Compound, Symmetry, Theory, Result
KSrTa2O6, P4/mmm, r2SCAN+rVV10, least plasma energy over polarisations 3.91 eV; share of sunlight that a flat surface absorbs 45 %; plasmonic quality −ε1/ε2 at 633 nm 0.17; reflectance at 633 nm 34 %
Ag6SbAsS6, R3, HSE, calculated band gap 1.79 eV